PBEsol gives WSTe [F-43m] a N(E) within ~0.4 eV of EF of 0.632 states/eV per atom.
r²SCAN+D3(BJ) predicts that MoNb2TaS8 [Pmm2] has a N(E) within ~0.4 eV of EF of 0.535 states/eV per atom.
PBEsol gives Pb8ScZr7 [Cm] a N(E) within ~0.4 eV of EF of 0.472 states/eV per atom and an enthalpy of mixing ΔH_mix from the Pnma end members ScPb and ZrPb of -0.774 meV per atom.
GFN1-xTB (tight binding) gives Ga_{Sn} in ordered Sn0.125Si0.875 [P21/m] (1 out of 8) a N(E) within ~0.4 eV of EF of 0.130 states/eV per atom.
HISS predicts that Ca substituting for La in La2Ir4GaSi3 [C222] (1 in 6) has a N(E) within ~0.4 eV of EF of 0.395 states/eV per atom.
rVV10 predicts that As2Te5 [C2/m] has a N(E) within ~0.4 eV of EF of 0.238 states/eV per atom.
LDA predicts that Pb_{Zr} (17-fold site) in Ga3Zr5O [P63/mcm] (1 out of 20) has a N(E) within ~0.4 eV of EF of 0.627 states/eV per atom.
r2SCAN predicts that Nb_{Ti} in Sn3Ir2Ti3 [P-62m] (1 out of 9) has a N(E) within ~0.4 eV of EF of 0.665 states/eV per atom.
SCAN gives Ti3Bi [Pm-3n] a N(E) within ~0.4 eV of EF of 1.423 states/eV per atom.
PBEsol predicts that Al substituting for Ga (site 2 of 3) in Mg2NiGa8 [Cmmm] (1 in 24) has a N(E) within ~0.4 eV of EF of 0.365 states/eV per atom.
HSE06 gives W_{V} (site 1 of 2) in Mo5V3 [P4/mmm] (1 out of 12) a N(E) within ~0.4 eV of EF of 0.445 states/eV per atom.
optB86b-vdW gives Hg_{Al} (site 1 of 5) in titanium trialuminide [I4/mmm] (4.17% Hg-doped) a N(E) within ~0.4 eV of EF of 0.429 states/eV per atom.
r2SCAN gives Sn substituting for Nb in TiNb2Mo [Fm-3m] (1 in 32) a N(E) within ~0.4 eV of EF of 1.296 states/eV per atom.
r²SCAN-L gives a neutral Y vacancy in Y2VIr3 [R-3m] (24-atom cell) a N(E) within ~0.4 eV of EF of 0.651 states/eV per atom.
LDA gives Ni6TiGe [P4/mmm] a N(E) within ~0.4 eV of EF of 0.601 states/eV per atom.
PBEsol gives CaPd2NiGa4 [R-3m] a N(E) within ~0.4 eV of EF of 0.403 states/eV per atom.
HSE06 predicts that neutral v_{Zr} in TiZrGeSi3 [C2221] (36 atoms per supercell) has a N(E) within ~0.4 eV of EF of 0.337 states/eV per atom.
MS-PBEl gives Sn4AuSb [C2/c] a N(E) within ~0.4 eV of EF of 0.476 states/eV per atom.
PBEsol gives Mg_{Zn} in ZnPt6Sc [P4/mmm] (1 out of 4) a N(E) within ~0.4 eV of EF of 0.676 states/eV per atom.
r2SCAN gives Ta substituting for Nb in NbMnFeAl [F-43m] (1 in 8) a N(E) within ~0.4 eV of EF of 0.549 states/eV per atom, a spin polarisation in the vicinity of the Fermi level of -18.33 %, a net μ_spin per cell of 39.71 μ_B and a maximum site-projected spin moment of 3.491 μ_B.
PBEsol gives CoY3Te [P21/m] a N(E) within ~0.4 eV of EF of 0.948 states/eV per atom.
HSE06 predicts that InGa3N2Sb2 [C2] has a N(E) within ~0.4 eV of EF of 0.061 states/eV per atom.
AM05 gives SrCo2C2 [I4/mmm] a N(E) within ~0.4 eV of EF of 0.308 states/eV per atom.
r2SCAN gives Hf_{Ta} (4-fold site) in Ta5B2P [Fmmm] (1 out of 20) a N(E) within ~0.4 eV of EF of 0.194 states/eV per atom.